B3LYP-D4/C-PCM gives the sixth transition state in the aqueous cleavage of the Si-N bond of Si(CH3)(NH2)2-NHSiH3 (a cluster model of SiCN) by H2F3⁻ (3 further explicit waters, etchant at 1 mol/L, associative path; at this point: Si-N breaks) a silicon–nitrogen separation along the bond to the leaving group of 2.626 Å and a magnitude of the imaginary wavenumber of 95 cm⁻¹.
r²SCAN gives oxygen at an interstitial site near the junction of monoclinic-phase HfO₂(001) and amorphous SiO₂ (2.3 Å into the monoclinic HfO2 from interface 2, bonded to 3 Hf at charge 0, bonded to 3 Hf at charge -2) (remark: one site in one model; the defect moves or rebonds away from this site; its depth differs with its charge; the same calculation in HSE06 missed its lab check) an effective Hubbard correlation energy U of the defect at charge -1 of -0.04 eV.
HSE06 on r2SCAN geometries predicts that an O atom (bonded to 1 In, 1 Ga and 2 Zn at 1.94 to 2.19 Å) in amorphous In-Ga-Zn oxide (In:Ga:Zn = 1:3:2) (defect-free, quenched sample 6) (remark: such values missed their lab check; a learned potential made the glass) has a nuclear quadrupole coupling constant C_Q of ¹⁷O of 1.77 MHz.
RPBE on rescaled r2SCAN geometries predicts that a self-supporting film (orientation (112), thickness 0.66 nm) of niobium phosphide in #109 (thickness: 6 atomic layers, non-equivalent faces, top termination: Nb, top-side adsorbate: H (ordered, 3.4 atoms/nm²), T = 300 K, J ∥ [11̄0]) (remark: not checked against measurements) has a ballistic-limit G/W (chemical potential shift Δμ = -0.2 eV) of 1.58 G₀/nm, a ballistic-limit G/W (chemical potential shift Δμ = -0.1 eV) of 1.90 G₀/nm, a ballistic-limit G/W (chemical potential shift Δμ = +0.1 eV) of 3.74 G₀/nm and a ballistic-limit G/W (chemical potential shift Δμ = +0.2 eV) of 3.68 G₀/nm.
r2SCAN molecular dynamics gives a primary N recoil in boron nitride in #216 (T = 0 K, N = 184 atoms, CN = 4 (B), PKA direction [1 0.08 0.09], 55° off the PKA→B bond vector, impact parameter b = 0.5 Å to N 3.6 Å ahead) a highest kinetic energy reached by any atom except the primary knock-on atom after a recoil of 11.9 eV of 1.0 eV, a highest kinetic energy reached by any atom except the primary knock-on atom after a recoil of 17.2 eV of 1.1 eV, a highest kinetic energy reached by any atom except the primary knock-on atom after a recoil of 20.6 eV of 2.7 eV, a highest kinetic energy reached by any atom except the primary knock-on atom after a recoil of 24.8 eV of 1.8 eV, a highest kinetic energy reached by any atom except the primary knock-on atom after a recoil of 27.1 eV of 1.7 eV and a highest kinetic energy reached by any atom except the primary knock-on atom after a recoil of 29.7 eV of 1.5 eV.
PBEsol on HSE06 geometries predicts that a pair made of La on the Zr site and Nb on the Zr site in monoclinic zirconium dioxide in #14 (charge +1, spin 1/2, about C1 symmetry, nucleus: Zr with 7 O at 2.03 to 2.26 Å, 2.26 Å from the atom with the most spin) (remark: a lower, rearranged state exists; the isotropic part lacks core polarization) has a b(⁹¹Zr) (axial hf coupling, A∥ = a + 2b) of 0.15 MHz.
optB88-vdW//rev-vdW-DF2 predicts that cyclo[CCCHCHCH]* ⟶ CHCHCCCH* on CoSi₂(110) with mixed Co/Si termination (remark: not checked against measurements; the surface itself rearranges) has a reaction energy for separately adsorbed reactants and products of 0.62 eV.
HSE06 on r2SCAN geometries predicts that an O atom (bonded to 1 In and 2 Ga at 1.85 to 2.08 Å) in non-crystalline In–Ga–Zn oxide with [In]:[Ga]:[Zn] = 1:2:1 (pristine, quenched model 5) (remark: such values missed their lab check; a learned potential made the glass) has a nuclear quadrupole coupling constant C_Q of ¹⁷O of 6.62 MHz.
r2SCAN+rVV10 gives the band of the antisymmetric Si-C stretch of CH3 bonded to Ru and Si (one mode per cell) at the reacting site before the step SiMe3* → SiMe2* + Me* (earlier: SiMe3(NMe2) dissociates at its bond to NMe2) on bare Ru(0001) (1.0 nm² cell) an average length of the stretching bonds of 1.929 Å and a bond-projected interatomic force constant in Cartesian coordinates of 9.0 eV/Å².
LAK on r2SCAN geometries predicts that an In atom (bonded to 4 O; to 5 O without the defect; 2.34 Å from the defect) at an O vacancy (charge +2; the missing O was bonded to 3 In; nearest metals In at 2.3 Å, In at 2.3 Å, In at 2.4 Å, Zn at 3.1 Å and In at 3.6 Å) in amorphous In-Zn oxide (In:Zn = 2:1) (remark: such values missed their lab check, which had only other elements; a learned potential made the glass) has a ¹¹⁵In NMR quadrupolar coupling parameter C_Q of 232 MHz.
LAK on r2SCAN geometries gives an O atom (neighbours Ga at 1.83 Å (which has 4 O), Ga at 1.84 Å (4 O), Zn at 2.13 Å (4 O); 3.5 Å from the defect) at an O vacancy (charge +2; the missing O was bonded to 1 Ga and 2 Zn; nearest metals Ga at 1.9 Å, Zn at 2.6 Å, Zn at 3.0 Å, Ga at 3.0 Å and Zn at 3.6 Å) in gallium zinc oxide (amorphous, 1 Ga per 2 Zn) (remark: such values missed their lab check; a learned potential made the glass) a nuclear quadrupole coupling constant C_Q of ¹⁷O of 4.95 MHz and an EFG asymmetry parameter η of 0.63.
PBEsol predicts that rhodium metal in #225 (uniaxial tension along [111] superimposed on a constant hydrostatic pressure of 4 GPa, other stress components relaxed, stress and strain relative to the hydrostatic state) (remark: past the first instability in r2SCAN) has a true stress at 25% tensile strain of 45.9 GPa and a true stress at 27.5% tensile strain of 44.8 GPa.
HSE06 predicts that Ir on Zn's site in MgZn3Se4 in P-43m (an ordered alloy) (remark: spin-orbit coupling matters here, and is left out; less sure for a partly filled d or f shell; a charge may not be stable; the host's gap may be too narrow) has a trap level Et − Ev (2+/+) of 0.26 eV and a trap depth Ec − Et (2+/+) of 2.38 eV.
HSE06 gives diffusion of the In(Sc)-V(Sc) complex in C-type scandia (path: the lowest for long-range travel, charge -3) (remark: a rival form or path lies close; not checked against measurements) a pressure derivative of the migration barrier, dE_m/dP of -0.2 Å³, a minimum ∂Em/∂ε_biax over orientations, (001) plane, tensile strain positive of -67 meV/%, a maximum ∂Em/∂ε_biax over orientations, (001) plane, tensile strain positive of 84 meV/%, a smallest signed change in migration barrier per unit tensile strain over all orientations, uniaxial stress along [110] of -55 meV/% and a largest (most positive) strain coefficient of the migration energy among orientations, under uniaxial tension along [110] of 101 meV/%.
HSE06 at r2SCAN's lattice predicts that a pair made of Si on the In site and the P vacancy in zinc-blende indium phosphide (charge 0, Cs symmetry, local vibrational mode: the 3rd highest of 6) (remark: may lie within the host's longitudinal optical band) has a harmonic frequency calculated in the 64-atom host supercell with one k-point of 356 cm⁻¹.
ωB97X-D3(BJ) predicts that the gas-phase protolysis Hf(NH2)3Cl + NH3 → Hf(NH2)4 + HCl has a ΔS of reaction at 1 bar and 298 K of 4.5 J/(mol K) and a ZPE contribution to the enthalpy of reaction of -12.9 kJ/mol.